SiC<sub>2</sub>N<sub>4</sub> (111) on BaMg<sub>2</sub>Bi<sub>2</sub> (0001) by r2SCAN+rVV10 with HSE06 band edges => hole barrier from SiC<sub>2</sub>N<sub>4</sub> into BaMg<sub>2</sub>Bi<sub>2</sub> -2.76 eV, electron barrier from BaMg<sub>2</sub>Bi<sub>2</sub> into SiC<sub>2</sub>N<sub>4</sub> 2.23 eV